Simulation summary

compound & symmetry & theory & result \\
\hline
La3Zn3Al2 & Cmcm & DFT (r2SCAN) & mean La Bader volume 25.8 Å3; mean Zn Bader volume 24.6 Å3; mean Al Bader volume 20.9 Å3 \\
BaCu3V2O8(OH)2 & P-1 & r²SCAN+U & mean Ba Bader volume 25.0 Å3; mean Cu Bader volume 8.9 Å3; mean V Bader volume 7.5 Å3; mean O Bader volume 14.1 Å3; mean H Bader volume 1.3 Å3 \\